DFT results

4H-SiC, C–N complex (C_i–N_i), 4H polytype, charge -1, C1 symmetry, local vibrational mode: the highest of 7, shared by the defect's N and C by DFT-r2SCAN → share of the mode's kinetic energy (on the defect's N) 0.47, share of the mode's kinetic energy (on the defect's C) 0.30, share of the mode's kinetic energy (on a C 1.45 Å from the defect's N) 0.07, share of the mode's kinetic energy (on a C 1.51 Å from the defect's C) 0.07, share of the mode's kinetic energy (on a Si 1.65 Å from the defect's N) 0.04, share of the mode's kinetic energy (on a Si 1.71 Å from the defect's N) 0.04
c-Si, N–O complex (N_i–O_i), charge -1, Cs symmetry, local vibrational mode: the 4th highest of 5 by DFT-r2SCAN → share of the mode's kinetic energy (on a Si 1.64 Å from the defect's O) 0.40, share of the mode's kinetic energy (on a Si 1.65 Å from the defect's O) 0.38, share of the mode's kinetic energy (on the defect's O) 0.17, share of the mode's kinetic energy (on a Si 1.74 Å from the defect's N) 0.02
InGaZnO4 in No. 10, Ga–O complex (Ga_Zn–O_i), Ga and Zn ordered in rows, charge -1, C1 symmetry, local vibrational mode: the only one found about its light atoms by DFT-r2SCAN (remark: further local modes may be missing) → share of the mode's kinetic energy (on the defect's O) 0.67, share of the mode's kinetic energy (on a nearby O, the highest in share of 3 such) 0.13, share of the mode's kinetic energy (on a nearby O, the 2nd highest in share of 3 such) 0.07, share of the mode's kinetic energy (on a nearby O, the 3rd highest in share of 3 such) 0.05, share of the mode's kinetic energy (on a Ga 1.80 Å from the defect's O) 0.03, share of the mode's kinetic energy (on a Ga 1.82 Å from the defect's O) 0.02
α-Ge, P on a lattice site (P_Ge), at the measured lattice, charge +1, Td symmetry, local vibrational mode: the only one, 3-fold degenerate by DFT-r2SCAN → share of the mode's kinetic energy (on the defect's P) 0.77, share of the mode's kinetic energy (on a Ge 2.42 Å from the defect's P, the highest in share of 4 such) 0.05, share of the mode's kinetic energy (on a Ge 2.42 Å from the defect's P, the 2nd highest in share of 4 such) 0.05, share of the mode's kinetic energy (on a Ge 2.42 Å from the defect's P, the 3rd highest in share of 4 such) 0.05, share of the mode's kinetic energy (on a Ge 2.42 Å from the defect's P, the 4th highest in share of 4 such) 0.05
beta-Si3N4, C–Ti complex (C_Si–Ti_Si), charge -2, C1 symmetry, local vibrational mode: the highest of 2 found about its light atoms, mainly a stretch of N-C by DFT-r2SCAN (remark: the ground state's spin is unsure; the defect has a further local mode, which wasn't calculated; further local modes may be missing) → share of the mode's kinetic energy (on an N 1.41 Å from the defect's C) 0.61, share of the mode's kinetic energy (on the defect's C) 0.25, share of the mode's kinetic energy (on a nearby Si) 0.03, angle of the motion from the c axis (for the defect's C) 58 degrees
HfSiO4 in I41/amd, vacancy of Hf next to interstitial H, charge -1, C1 symmetry, local vibrational mode: the 3rd highest of 3 found about its light atoms, in a phonon gap by DFT-r2SCAN (remark: further local modes may be missing; may lie within the host's longitudinal optical band) → share of the mode's kinetic energy (on an O 1.49 Å from the defect's O) 0.38, share of the mode's kinetic energy (on a nearby Si) 0.28, share of the mode's kinetic energy (on the defect's O) 0.18
alpha-quartz SiO2 in No. 154, C–H complex (C_O–H_i), charge -1, C1 symmetry, local vibrational mode: the 2nd highest of 2, a bend or wag of H across its bond to C, in a phonon gap by DFT-r2SCAN → share of the mode's kinetic energy (on the defect's H) 0.79, share of the mode's kinetic energy (on a Si 1.73 Å from the defect's C, the higher in share of 2 such) 0.07, share of the mode's kinetic energy (on a Si 1.73 Å from the defect's C, the lower in share of 2 such) 0.07, share of the mode's kinetic energy (on the defect's C) 0.03, angle of the motion from the c axis (for the defect's H) 56 degrees
zinc-blende GaAs in No. 216, As–C complex (As_Ga–C_As), charge -1, C3v symmetry, local vibrational mode: the highest of 2, 2-fold degenerate by DFT-r2SCAN (remark: the cell may be too small) → share of the mode's kinetic energy (on the defect's C) 0.93, share of the mode's kinetic energy (on a Ga 2.06 Å from the defect's C, the highest in share of 3 such) 0.02, share of the mode's kinetic energy (on a Ga 2.06 Å from the defect's C, the 2nd highest in share of 3 such) 0.02, share of the mode's kinetic energy (on a Ga 2.06 Å from the defect's C, the 3rd highest in share of 3 such) 0.02
alpha-GaN, B–F complex (B_Ga–F_N), charge +2, Cs symmetry, local vibrational mode: the 9th highest of 9, in a phonon gap by DFT-r2SCAN → share of the mode's kinetic energy (on an N 1.53 Å from the defect's B, the higher in share of 2 such) 0.26, share of the mode's kinetic energy (on the defect's B) 0.20, share of the mode's kinetic energy (on an N 1.53 Å from the defect's B, the lower in share of 2 such) 0.18, share of the mode's kinetic energy (on an N 1.52 Å from the defect's B) 0.18
β-Ga2O3, Be–H complex (Be_Ga–H_i), charge 0, at a 4-fold site of Ga, Cs symmetry, local vibrational mode: the 2nd highest of 3, a bend or wag of H across its bond to O by DFT-r2SCAN → share of the mode's kinetic energy (on the defect's H) 0.84, share of the mode's kinetic energy (on the defect's Be) 0.09, share of the mode's kinetic energy (on an O 0.97 Å from the defect's H) 0.03
MgO in Fm-3m, B on Mg's site next to interstitial H, charge 0, C3v symmetry, local vibrational mode: the 4th highest of 4, 2-fold degenerate by DFT-r2SCAN → share of the mode's kinetic energy (on the defect's B) 0.54, share of the mode's kinetic energy (on an O 1.56 Å from the defect's B, the highest in share of 3 such) 0.06, share of the mode's kinetic energy (on an O 1.56 Å from the defect's B, the 2nd highest in share of 3 such) 0.06, share of the mode's kinetic energy (on an O 1.56 Å from the defect's B, the 3rd highest in share of 3 such) 0.06
monoclinic HfO2, C–Si complex (C_O–Si_Hf), charge +2, at a 3-fold site of O, C1 symmetry, local vibrational mode: the 2nd highest of 2 by DFT-r2SCAN (remark: may lie within the host's longitudinal optical band) → share of the mode's kinetic energy (on the defect's C) 0.50, share of the mode's kinetic energy (on an O 1.43 Å from the defect's C) 0.29, share of the mode's kinetic energy (on the defect's Si) 0.08
2H-MoS2 in No. 194, interstitial H (H_i), 2H polytype, at the measured lattice, charge 0, Cs symmetry, local vibrational mode: the 3rd highest of 3, a bend or wag of H across its bond to S by DFT-r2SCAN → share of the mode's kinetic energy (on the defect's H) 0.95, angle of the motion from the c axis (for the defect's H) 88 degrees
alpha-Al2O3, N–vacancy complex (N_O–Va_O), charge +1, C1 symmetry, local vibrational mode: the only one by DFT-r2SCAN → share of the mode's kinetic energy (on the defect's N) 0.72, share of the mode's kinetic energy (on an Al 1.84 Å from the defect's N) 0.07, share of the mode's kinetic energy (on an Al 1.86 Å from the defect's N) 0.04, angle of the motion from the c axis (for the defect's N) 47 degrees
ordered Hf0.5Zr0.5O2 in No. 7, C–H complex (C_O–H_i), polar orthorhombic phase, Hf and Zr in alternate (001) planes, charge -3, at a 4-fold site of O, C1 symmetry, local vibrational mode: the 2nd highest of 4 by DFT-r2SCAN (remark: the structure may be metastable in r2SCAN) → share of the mode's kinetic energy (on the defect's H) 0.96
cuprite Cu2O, H–H complex (H_i–H_i), charge 0, C1 symmetry, local vibrational mode: the 2nd highest of 6 found about its light atoms, mainly a stretch of Cu-H by DFT-r2SCAN (remark: the structure may be metastable in r2SCAN; the defect has a further local mode, which wasn't calculated) → share of the mode's kinetic energy (on the defect's H nearest to Cu) 0.98, angle of the motion from a ⟨111⟩ direction (for the defect's H nearest to Cu) 20 degrees
bixbyite In2O3 in Ia-3, N on O's site next to Zn on In's site, charge +1, C1 symmetry, local vibrational mode: the only one, mainly a stretch of O-N by DFT-r2SCAN → share of the mode's kinetic energy (on the defect's N) 0.55, share of the mode's kinetic energy (on an O 1.39 Å from the defect's N) 0.45, angle of the motion from a ⟨110⟩ direction (for the defect's N) 6 degrees
cubic InP in No. 216, vacancy–H complex (Va_In–H_i), charge -2, C3v symmetry, local vibrational mode: the highest of 3, mainly a stretch of P-H by DFT-r2SCAN → share of the mode's kinetic energy (on the defect's H) 0.97, share of the mode's kinetic energy (on a P 1.42 Å from the defect's H) 0.03, angle of the motion from a ⟨111⟩ direction (for the defect's H) 0 degrees